compound & case & functional & remark & ¹⁷O quadrupole coupling constant (C_Q) [MHz] & EFG asymmetry parameter η \\
\hline
In-Ga-Zn oxide (amorphous, 1:3:2 metal atomic ratio) & O atom (of a hydroxyl; neighbours Ga at 1.85 Å (which has 4 O), Zn at 2.12 Å (5 O); H at 0.968 Å; 0.97 Å from the defect) at interstitial H (charge +1; as a hydroxyl; nearest metals Ga at 2.4 Å, Zn at 2.5 Å, Zn at 2.8 Å, Zn at 2.9 Å and Zn at 2.9 Å) & HSE06 on r2SCAN geometries & such values missed their lab check; a learned potential made the glass & 7.33 & 0.73 \\